DFT results

formula & symmetry & system & functional & remark & energy of substitution [eV] \\
\hline
cubic antiperovskite Sr3NBi & - & As_N, on 1 of 7 sublattice sites & PBEsol+D3 & doubtful: it includes the strain energy of another functional's geometry & 1.3 \\
B2PAs & Cm & Se substituting for P, under +1.2% of biaxial strain in the (10-10) plane ({211} on the underlying cubic axes), 1 in 9 & WC & doubtful: it includes the strain energy of another functional's geometry & 2.1 \\
Mn3Al4 & I4/mmm & Cu_Mn (8-fold site), on 1 of 15 sublattice sites & r2SCAN+rVV10 & doubtful: it includes the strain energy of another functional's geometry & 0.0 \\
Sr2Au4AlSn3 & P-4m2 & Eu_Sr, on 1 of 6 sublattice sites & DFT (PBEsol) & - & -0.1 \\
fluorite-type CoSi2 & - & Ti_Co, on 1 of 8 sublattice sites & DFT-LDA & doubtful: it includes the strain energy of another functional's geometry & 1.9 \\
3R-CuInO2 & - & Ca_In, on 1 of 7 sublattice sites & r2SCAN-L & doubtful: it includes the strain energy of another functional's geometry & -2.4 \\
Pt2Bi3Te & P-3 & Br substituting for Te, 1 in 6 & r2SCAN meta-GGA & - & 0.6 \\
Pt5Ni3Si8 & Pm & Ru_Ni (site 1 of 3), on 1 of 6 sublattice sites & MACE-MPA-0 (machine-learned potential) & - & -0.4 \\
Pt9AlSn2 & P4/mmm & Co substituting for Pt (site 3 of 4), 1 in 36 & MACE-MPA-0 (machine-learned potential) & - & 0.7 \\
TaCoAl5 & P4/mmm & Ru_Co, on 1 of 4 sublattice sites & WC & doubtful: it includes the strain energy of another functional's geometry & -0.1 \\
YSc4GaN6 & P2/m & O_N (site 4 of 4), on 1 of 12 sublattice sites & DFT (PBEsol) & - & -2.9 \\
GaAl3As4 & I-42m & Si_Al (site 1 of 2), on 1 of 15 sublattice sites & WC & doubtful: it includes the strain energy of another functional's geometry & 1.6 \\
InAl3N4 & Cmmm & Sc_In, on 1 of 4 sublattice sites & r2SCAN-L & doubtful: it includes the strain energy of another functional's geometry & -5.0 \\
CdZnO2 & P-4m2 & Al_Zn, on 1 of 8 sublattice sites & BEEF-vdW & - & -3.7 \\
Mg2ScSn & P4/mmm & Sb_Sn, on 1 of 8 sublattice sites & DFT (PBEsol) & - & 0.0 \\
Pt5Sn2 & P4/mmm & Pd_Pt (12-fold site), on 1 of 20 sublattice sites & HSE06 hybrid DFT & - & -0.3 \\
Mg2Pt9Ag & P4/mmm & Cu_Mg, on 1 of 4 sublattice sites & HSE06 hybrid DFT & - & 2.1 \\
Ba2AgO3 & Immm & Na_Ag, on 1 of 5 sublattice sites & HSE06 hybrid DFT & - & -1.6 \\
TaNbCN & P3m1 & Sb_Ta (next to 6 C), on 1 of 12 sublattice sites & PET-OMAD-S (machine-learned potential) & - & 7.1 \\
Hf2ZrSnSe8 & P3m1 & Al_Sn, on 1 of 4 sublattice sites & rVV10 & - & -0.6 \\
AgAlO2 & P63/mmc & Tl substituting for Al, 1 in 8 & DFT (PBEsol) & - & 8.0 \\
Pt2Ge & P31m & Au_Pt (11-fold site), on 1 of 18 sublattice sites & r2SCAN meta-GGA & - & 0.5 \\
Ti5RhPd4 & P4/mmm & W_Ti (site 3 of 3), on 1 of 20 sublattice sites & PET-OMat-S (machine-learned potential) & - & 1.5 \\
AcAuAsH & P3m1 & Mg substituting for Au, 1 in 8 & MS0 & doubtful: it includes the strain energy of another functional's geometry & 0.0 \\